Within DFT (r2SCAN), Ba2Ru2ZnSb4 [Pm] is found to have a net magnetic moment of 0.00 μB per atom.

Cr6SbSe5 [P-62m] was studied in r2SCAN+rVV10, where its volume equals 19.4 Å³ per atom.

Within DFT (r2SCAN), 2H-SiC is found to have a theoretical band gap of 2.65 eV. As measured, it has a band gap of 3.3 eV (2H).

Within DFT (r2SCAN), Ca3NbO5 [P-1] is found to have a net magnetic moment of 0.00 μB per atom.

Within a fit to the RPA's screening (on r2SCAN's bands), RbYO2 [R-3m] is found to have an inverse range of the screening of 1.39 Å⁻¹.

Within DFT (r2SCAN), the (211) facet of PbPtSe [P213] is found to have a surface energy of 0.74 J/m².

Within hybrid DFT (HSE06), Ag2W2O7 [Fd-3m] is found to have a theoretical band gap of 0.31 eV.

BaMgWO5 [P21/c] was studied in DFT (r2SCAN), where its formation energy equals -2.80 eV per atom.